Calculated properties

DFT-PBEsol run on Cu (space group Fm-3m), solute Co on the (111) surface, unreconstructed, with the A step (close-packed, with a square microfacet), on the vicinal (557) surface with terraces 12.4 Å wide, one Co per 7.6 Å of step, with Co attached to the step as an adatom (remark: converged only to about 0.04 eV) finished: ΔΦ relative to the clean surface = -0.06 eV